Computed values

At the DFT (PBEsol) level, CdNaP [P6$_3$mc] (remark: doubtful: the gap is so narrow that the bands may be inverted) shows a CBM effective mass of 0.04 m0.
According to DFT (PBEsol), Cd$_2$SeS [P$\bar{4}$m2] has a CBM effective mass of 0.08 m0.
According to DFT (PBE), příbramite (CuSbSe2) [Pnma] (remark: doubtful) has a CBM effective mass of 0.46 m0.
According to DFT (PBE), zinc-blende HfC [F-43m] (-1.5% uniaxial strain along [001]) (remark: doubtful) has a CBM effective mass of 0.58 m0.
At the mBJ level, Sc$_2$GeSiO$_7$ [Cm] shows a CBM effective mass of 3.11 m0.
At the RPBE level, TaTiScO$_6$ [P4$_2$nm] shows a CBM effective mass of 2.16 m0.
According to DFT (PBE), Na$_2$BaS$_2$ [P$\bar{3}$m1] has a CBM effective mass of 0.29 m0.
According to GFN1-xTB (tight binding), GeSi$_6$C$_7$ [R3m] (constrained to the SnSi$_6$C$_7$ lattice) has a CBM effective mass of 0.54 m0.
According to SCAN, AlGa$_3$As$_4$ [Pm] (sheared by +1.5% between the [001] and [100] axes) has a CBM effective mass of 0.05 m0.
At the DFT (PBEsol) level, NiRbTlF$_4$ [I4mm] (remark: doubtful) shows a CBM effective mass of 1.56 m0.
At the DFT (PBE) level, NbTaK$_2$O$_6$ [P4mm] (+0.8% equibiaxial strain in (001)) (remark: doubtful) shows a CBM effective mass of 0.42 m0.
According to DFT (PBE), Sr$_2$H$_3$I [P$\bar{3}$m1] (ε_[1$\bar{1}$00] = -2%, uniaxial) has a CBM effective mass of 0.57 m0.